First-principles data

Ba2Ca2BiTe2Br in No. 139 was studied in r²SCAN+D4+SOC (remark: doubtful: the cell and its end members may not have kept one structure), where its energy relative to the composition-weighted average of Ba4BiTe2Br and Ca4BiTe2Br in their I4/mmm forms equals 67.77 meV/atom.